Q: What does ωB97M-V//ωB97X-D3(BJ) give for the gas-phase dissociation Ir(iPr-amd)⁻ (rearranged) → Ir⁻ + iPr-amd (iPr-amd: N,N'-diisopropylacetamidinato) (remark: not checked against measurements; a ground state's spin is unsure)?
A: The dissociation energy D_0 is 2.46 eV.

Task: estimate the r²SCAN+rVV10 result for RuO4/Si(100)-(2×1)-H (one H bonded to each dimer atom) (coverage 0.85 per nm², intact) (remark: the gap nearly closes, so it's sensitive to the cell and method; at best metastable, as a reacted form is lower in r2SCAN+rVV10; a bond of the surface opens).
Answer: E_def(surface) 2.10 eV, adsorbate deformation energy 3.22 eV, interaction energy (E_int) of the distorted fragments, adsorbate and surface -8.64 eV, nonlocal vdW term of the adsorption energy -0.28 eV, ΔZPE_ads 0.02 eV and highest adsorbate harmonic frequency 978 1/cm